{"formula": "MgZn2P2", "sg": "P-3m1, trigonal", "xc": "r2SCAN", "lowest zone-center optical phonon frequency (negative if imaginary) [cm-1]": 98.81, "orientation-averaged phonon thermal conductivity at 300 K [W m⁻¹ K⁻¹]": 3.495, "in-plane (⊥ c) lattice thermal conductivity at 300 K [W m⁻¹ K⁻¹]": 3.862, "lattice thermal conductivity parallel to c (300 K) [W m⁻¹ K⁻¹]": 2.760, "direction-averaged lattice contribution to the thermal conductivity at 300 K with every element isotopically pure [W m⁻¹ K⁻¹]": 3.544}
{"formula": "Ti3Si3Mo2Ru4", "sg": "I4/mmm, tetragonal", "xc": "SevenNet-0 (machine-learned potential)", "formation energy from the elements [eV per atom]": -0.75}